Simulation summary

* palladium sulfide (Pd6S) (P-31c), neutral Pd on the S site, 42-atom cell, Pd-rich: r2SCAN meta-GGA energy of formation 3.0 eV
* Ti2MnTe6 (C2/m): TM electronic DOS in a window of about ±0.2 eV centered on the Fermi energy 0.458 states/eV per atom, spin polarization near the Fermi level 36.82 %, largest local spin magnetic moment μ_spin 3.280 Bohr magnetons
* tantalum gallium aluminum carbide (Ta4GaAlC2) (P-6m2), (11-20)-oriented surface, 6.2 Å film: PET-OMAD-S (machine-learned potential) surface energy γ 2.9 J/m^2
* Cd2Hg2SeTe3 (P-4m2), Zn atom occupying a Hg lattice site, 1 in 8: r2SCAN+D3(BJ)-ATM (remark: doubtful: it includes the strain energy of another functional's geometry) substitution energy -0.7 eV
* marrite (AgPbAsS3), (001)-oriented surface, 7.2 Å film: HSE12 theoretical band gap 2.5 eV
* tungsten silicide (WSi2) (Cmcm): TASK theoretical band gap 0.0 eV; vs measured: WSi2 (hexagonal, P6222): band gap = 0.4 eV (film, from temperature dependence of resistivity, resistivity versus temperature)
* Ga2AlAs3 (C2), Ge substituting for As (site 2 of 3), 1 in 24: WC (remark: doubtful: it includes the strain energy of another functional's geometry) substitution energy 1.3 eV
* HfZr2 intermetallic (P6/mmm): r2SCAN+D3(BJ)-ATM electronic DOS in a window of about ±0.2 eV centered on the Fermi energy 0.704 states/eV per atom, average Fermi velocity 3.829 10⁵ m/s
* AuSn2Sb (R3m), (11-20) surface, 6.2 Å film: PBEsol+D3(BJ) (remark: doubtful) electronic DOS in a window of about ±0.2 eV centered on the Fermi energy 0.406 states/eV per atom
* W3Mo3RuIr intermetallic (R3), neutral W vacancy, 32-atom cell: r2SCAN meta-GGA electronic DOS in a window of about ±0.4 eV centered on the Fermi energy 0.908 states/eV per atom
* barium silver gallium germanide (BaAgGaGe2) (I-4m2), (100)-oriented surface, 9.2 Å film: DFT (PBEsol) E_vac − E_F 3.5 eV
* gallium vanadium oxide (GaVO4) (Cmcm), (110)-oriented surface, 13.8 Å film: HSE03 theoretical lowest direct band-gap energy E_dir 1.479 eV